First-principles data

FrRbK2Br3Cl (Pm) | HSE06 | calculated VBM–CBM gap 5.34 eV